* YPd2P2 (I4/mmm): r²SCAN formation enthalpy -1.0 eV per atom
* nitric acid monohydrate (Pna21): r²SCAN+rVV10 avg. Bader charge (N) 0.89 e, avg. Bader charge (H) 0.67 e, avg. Bader charge (O) -0.73 e
* Ba6NiPtAu2 (R3): r²SCAN density of states at the Fermi energy 0.46 per eV per atom
* Rh6Ir2Cu (C2/m): r²SCAN ρ × λ (worst axis) 8.84 ×10⁻¹⁶ Ω m²
* CrRhTaO6 (P42nm): r²SCAN+U density of states at the Fermi energy 0.087 per eV per atom
* TiTa2W2Mo4 (C2/m): r²SCAN occupation n_4d per Mo atom 5.3, molybdenum 4d band centre (filled states only, Fermi level at zero) -2.27 eV
* Tm6PuO12 (R-3): r²SCAN magnitude of the Pu spin magnetic moment with spin-orbit coupling, excluding 4f moments 1.88 μ_B, net spin magnetic moment with spin-orbit coupling, excluding 4f moments 1.87 μB per formula unit
* K3NaTl2Cl6 (C2/m): r²SCAN+rVV10 shifted to the HSE06 gap static refractive index n(0) 1.74, optical dielectric constant 3.04, index of refraction at 589 nm 1.78, long-wavelength birefringence 0.010, birefringence at 589 nm 0.010, Abbe number 29
* Na2UPu2S6 (C2/m): r²SCAN+rVV10 effective density of states in the valence band at room temperature 1.2e+20 cm^-3, separation of the two highest valence bands in the VBM spin channel 0.32 eV, ΔE to VB top of opposite spin 2.06 eV
* YScTe3 (P21/m): r²SCAN+rVV10 stiffness coefficient c46 2.7 GPa
* In4SbS8 (Cm): r²SCAN+rVV10 spontaneous magnetization 0.035 T
* LiSr3In2 (P-3m1): r²SCAN spontaneous magnetization 0.003 T, spin polarization P at the Fermi energy -16 %